| Compound | Space group | System | Theory | Remark | Result |
|---|---|---|---|---|---|
| Sc3RhRu2Ge3 | Amm2 | - | SevenNet-l3i5 (machine-learned potential) | - | shear modulus (Hill average) 39.39 GPa; Young's modulus (Hill average) 108.0 GPa; Poisson's ratio (Hill average) 0.371; longitudinal speed of sound in a polycrystal 5.135 km/s; transverse speed of sound in a polycrystal 2.328 km/s; elastic Debye temperature 305.7 K |
| Ga3AlN3P | R3m | - | r²SCAN | - | lattice constant a 6.663 Å; lattice constant c 8.232 Å; density 4.866 g/cm³; mean distance to the nearest neighbour 1.998 Å |
| AlCrLa2O6 | P4/mmm | fixed Ac2CrAlO6 cell | CHGNet 0.3.0 (machine-learned potential) | - | bulk modulus 151 GPa |
| Ni8Sb2P | C2/m | - | GGA-PBEsol | doubtful: it relaxed to a cell whose proportions differ from the given one's by over 8% | bulk modulus 183 GPa |